BaPbHgCl6 (P-31c, no. 163) by r2SCAN+rVV10 → occupied Hg 5d band centre relative to the VBM -5.19 eV, Cl 3p orbital occupancy per atom 5.6, occupied Cl 3p band centre relative to the VBM -1.60 eV
Ag4GeTe3 (Cc, no. 9) by r2SCAN+rVV10 → occupied Te 5s band centre relative to the VBM -11.42 eV, Te 5p orbital occupancy per atom 4.5, occupied Te 5p band centre relative to the VBM -2.88 eV